Compound  Space group  Case  Method  Remark  ΔE vs. lowest-energy terrace site [eV]
Al  Fm-3m  adsorbed atomic F on the (111) surface, unreconstructed, with the B step (close-packed, with a triangular microfacet), on the vicinal (332) surface with terraces 13.1 Å wide, one F per 8.5 Å of step, with F at the step, bonded to 2 Al of the step's edge  r²SCAN+rVV10 on rescaled PBEsol geometries  not checked against measurements  -0.30